DFT results

[DFT (r2SCAN)] tetragonal SrIrN (P42/mmc): spectral position of the reflectivity minimum = 540 nm, reflectivity at the dip = 34 %